DFT results

Compound	Symmetry	Method	Plasma frequency of the Drude term [eV]
PdCu3Be4	I4/mmm	r²SCAN, from the optical spectrum	8.77
Hf4GaC2	Cmcm	r²SCAN, from the optical spectrum	3.69
Hf2Ta2CN3	R-3m	r²SCAN, from the optical spectrum	6.66
Cd3Ni2InO6	C2/m	r²SCAN, from the optical spectrum	2.55